First-principles data

Compound  Symmetry  System  Theory  Remark  Bader charge of K [e]  Magnetic moment of K [μB]  Relaxation volume [Å³]  Shortest K-N distance [Å]  Shortest K-V distance [Å]
hexagonal vanadium nitride (VN)  P-6m2, no. 187  potassium-for-vanadium substitution (K_V)  r²SCAN  a structure wasn't relaxed in its final electronic state  0.56  0.04  11.6  2.26  2.66